First-principles data

| compound | space group | system | functional | remark | result |
|---|---|---|---|---|---|
| hydroxylated (-111) face of monoclinic-phase HfO2 with singly coordinated OH at 2.3 nm⁻² and bridging OH at 2.3 nm⁻² | - | gain peak (mostly the antisymmetric deformation of CH3 bonded to Si; the higher in wavenumber of 2 such) in the infrared difference spectrum (after less before, reacting groups only, field normal to the surface, 20 cm-1 line width) of the step O-H* + SiMe3Cl → O-SiMe3* + HCl, 1.3 nm² surface cell | r²SCAN+rVV10 | not checked against measurements; the product may have lower forms | infrared intensity per cell of a single line as high as the gain peak 2.3 km/mol |
| α-quartz SiO2 | P3221 | palladium-for-silicon substitution (PdSi), total magnetization (μB): 1 for q = +1, 2 for q = 0 | DD-r²SCAN | the spin is unsure; a lower state was found; from an extrapolated curve; such barriers missed their lab check, and real ones can be far lower | classical barrier for hole capture at charge state 0 (configuration-coordinate diagram) 0.44 eV |
| a-InGaZnO4 at a low density of 4.75 g/cm³ | - | O atom (bonded to 3 In and 1 Zn; 2.69 Å from the defect) at an O vacancy holding one H (charge -1; as H on metal; the missing O was bonded to 3 In; nearest metals In at 2.0 Å, In at 2.2 Å, In at 2.3 Å, Ga at 3.2 Å and Zn at 3.6 Å) | r2SCAN | not checked against measurements; a learned potential made the glass; it may ionize in a larger cell; metals trap two of the electrons, and in HSE06 such forms are almost never as stable as charge +1; without the cell's charged background, about 0.2 eV higher per unit of positive charge; with the core hole its sign may differ | O 1s BE shift (initial state only) vs. mean O BE of the defect-free film 0.53 eV; initial-state O 1s core-level binding energy shift relative to the same atom in the defect-free structure -0.04 eV |
| m-ZrO2 | - | nitrogen-vacancy pair (NO–VO), charge -1, on the O site with 4 Zr at 2.15 to 2.27 Å, atom: N with 4 Zr at 2.10 to 2.23 Å and 2 O at 2.58 to 2.69 Å, part of the defect | PBEsol ΔSCF on r²SCAN geometries | such values missed their lab check | N 1s BE shift referenced to the nitrogen-on-oxygen defect with charge -1 0.07 eV |